DFT results

rev-vdW-DF2 gives Ge at the Se position (Ge_{Se}) in 1T-Se2Ti (1 of 18 replaced) a substitution energy of 2.35 eV.